Computed values

Crystal, Symmetry, Case, Functional, Remark, Result
wurtzite AlN, -, "N_Al, charge +1, spin 1/2, about Cs symmetry, nucleus: Al with 4 N at 1.86 to 1.98 Å, 2.85 Å from the atom with the most spin, mean of 2 alike", hybrid DFT (HSE06), the isotropic part lacks core polarization, isotropic ²⁷Al hyperfine coupling a 5.94 MHz; axial ²⁷Al hyperfine coupling b (A∥ = a + 2b) 1.51 MHz
diamond cubic Si, Fd-3m, "Sn_Si-F_i, charge state 0, total spin 1/2, point group approx. Cs", PBEsol on HSE06 geometries, this charge is never the stable one; probably depends on the cell's size, net spin on all the F atoms 0.02 electrons; net spin on all the Si atoms 0.87 electrons; net spin on all the Sn atoms 0.12 electrons
clean (110) facet of W, -, "reaction MoOCl4 → MoOCl3* + Cl* at a full inhibitor layer of trimethoxy(propyl)silane (bound by Si(nPr)(OMe)3 → SiC5H13O2* + CH2O* + ½ H2; 2.0 per nm²), 1.48 nm² supercell", r2SCAN+rVV10, "not checked against measurements; a product has no bond to the surface, and might desorb; the inhibitors move aside, over an unknown barrier", reaction energy (from the separated reactants to the adsorbed products) -2.93 eV
Sn at the Σ5 (210)[001] symmetric tilt grain boundary in fcc Ir, -, one solute atom per 0.83 nm², DFT (r2SCAN), this method missed its lab check, segregation energy from a substitutional site in bulk Ir (negative if bound) (most stable site) -1.01 eV
gaseous AlH3(NCMe), -, name: (acetonitrile)trihydridoaluminium, ωB97M-V without VV10//ωB97X-D3(BJ), not checked against measurements, mean static electronic polarizability 9.67 Å³
"GaN (wurtzite), Mg content 8.33% and Sn content 8.33% of cation sites", -, "zero pressure, one Ga40Mg4Sn4N48 SQS", hybrid DFT (HSE06), not checked against measurements, longitudinal sound speed along c at open circuit 7.80 km/s
a-HfO2 functionalized with OH at 6.7 groups/nm², -, "O atom (bonded to C, and to Hf of the surface) of intact adsorbed tBuCOOH, areal coverage of 0.84 per square nanometer", r2SCAN ΔSCF on r2SCAN+rVV10 geometries, "not checked against measurements; one small patch, and a learned potential made the glass; at best metastable, as a reacted form is lower", core-level O 1s binding-energy shift (relative to O bonded to C in gaseous tBuCOOH) -0.75 eV; initial-state part of the O 1s shift (relative to O bonded to C in gaseous tBuCOOH) 0.72 eV; final-state (screening) part of the O 1s shift (relative to O bonded to C in gaseous tBuCOOH) -1.47 eV
tr6-CaSi2, -, -, RPBE, not checked against measurements, ballistic conductance per area (across the (0001) plane) 0.102 ×10¹⁵ S/m²; ballistic conductance per area (across the (10-10) plane) 0.179 ×10¹⁵ S/m²; ballistic conductance per area (across the (11-20) plane) 0.178 ×10¹⁵ S/m²; ballistic conductance per area (across the (10-11) plane) 0.180 ×10¹⁵ S/m²; ballistic conductance per area (mean over all planes) 0.165 ×10¹⁵ S/m²
gas-phase reaction GaMe2(iPr) → GaMe2 + iPr, -, -, ωB97M-V//PBE0-D3(BJ), not checked against measurements, bond dissociation enthalpy at 298 K 276.1 kJ/mol; Gibbs energy of reaction at 298 K and 1 bar 224 kJ/mol; Gibbs energy of reaction at 500 K and 1 bar 187 kJ/mol; Gibbs energy of reaction at 700 K and 1 bar 152 kJ/mol
polar o-ZrO2 with 6.25% of the cations replaced by Ge, -, "ε = -2% (biaxial), (001) film, Zr30Ge2O64 SQS supercell, uniform P reversal, spacer and polar layers trading places", r2SCAN+rVV10, -, volume per cation site (at the transition state) 32.90 Å³; calculated band gap (at the transition state) 4.43 eV
wurtzite GaN with Yb on 4.17% of the cation sites, -, "stress-free, one quasi-random Ga46Yb2N48 cell", r2SCAN+rVV10, not checked against measurements, electromechanical coupling kt² 2.2 %
wet chemical oxidation of the Ge-Si bond in SiGe (cluster model Ge(SiH3)(OH)2-SiH3) by HO2⁻ in water, -, "microsolvated by 3 additional H2O, c(etchant) = 1 mol/L, oxidation in multiple steps", PBE0-D3(BJ)/SMD//B3LYP-D4, this method missed its lab check, "Gibbs energy of the fourth transition state relative to the separated reactants (Ge-O forms and O-O breaks, 25 °C) 27.6 kJ/mol; Gibbs energy of the product complex relative to the separated reactants (25 °C) -444.0 kJ/mol"